[DFT (r2SCAN)] amorphous form of InGaZnO₄, O atom (bonded to 1 In, 1 Ga and 2 Zn; 2.92 Å from the defect) at an O vacancy holding one H (charge -1; as H on metal; the missing O was bonded to 2 In, 1 Ga and 1 Zn; nearest metals In at 1.6 Å, In at 2.0 Å, Zn at 2.2 Å, Ga at 3.3 Å and Ga at 3.4 Å) (remark: such values missed their lab check; a learned potential made the glass; metals trap two of the electrons, and in HSE06 such forms are almost never as stable as charge +1): ¹⁷O quadrupole coupling constant (C_Q) = 2.07 MHz, electric-field-gradient (EFG) asymmetry η = 0.53